Calculated properties

SrBiAsO6 (P312, trigonal), ε_biax = -1.2% in the (0001) plane | BLYP | volume: 15.2 Å³/atom
AlBN2 (Pmn2_1, orthorhombic), -1.5% biaxial strain parallel to (001), zero out-of-plane strain | BEEF-vdW | calculated band gap: 4.55 eV
Sn2As2STe4 (P-3m1, trigonal) | r2SCAN+rVV10 | density: 6.126 g/cm³ | mean distance to the nearest neighbour: 2.899 Å | lattice constant a: 4.147 Å | lattice constant c: 16.92 Å | mean distance from the As site to its 6 nearest neighbours: 2.928 Å
Fe2InB2 (Cmmm, orthorhombic) | HSE06 | density of states within about 0.4 eV of the Fermi level: 0.218 states/eV per atom | largest spin moment on one atom: 2.160 μB
HfNi2Si2 (I4/mmm, tetragonal) | r2SCAN (remark: without LO-TO splitting) | highest zone-center phonon: 514 cm-1
Be2SSe (I-42d), at 15 GPa | PET-OMat-S (machine-learned potential) | volume: 13.8 Å³/atom
BTO (Amm2, orthorhombic) | r2SCAN | calculated smallest direct gap: 3.095 eV [expt.: BaTiO3 (tetragonal, P4mm): smallest direct gap = 3.05 eV (single crystal, 298 K, from k^2 extrapolation, optical absorption edge)]
AgAlP2Se5S (P1, triclinic) | r2SCAN+D3(BJ) | electron effective mass: 0.27 m_e
Sn3Pb3Si2 (P3m1, trigonal), +1% biaxial strain parallel to (0001), zero out-of-plane strain | r2SCAN | mean distance to the nearest neighbour: 2.722 Å | shortest distance from Si to its first shell of neighbours: 2.394 Å | longest distance from Si to its first shell of neighbours: 2.394 Å
ordered Mg0.25Cd0.75S (R3m, rhombohedral), ε_biax = -3% in the (10-10) plane | PBEsol | lowest optical phonon at the zone centre (negative if imaginary): 29.71 cm⁻¹
Ru5Rh3 (Amm2, orthorhombic) | PBEsol | elastic Debye temperature: 513.0 K
In6NP5 (P3m1, trigonal) | PET-MAD-S 1.6 (machine-learned potential) | shear modulus (Hill average): 32.51 GPa | Young's modulus (Hill average): 84.56 GPa | elastic constant C11: 118.5 GPa | elastic constant C12: 48.90 GPa | elastic constant C13: 39.87 GPa | elastic constant C33: 142.2 GPa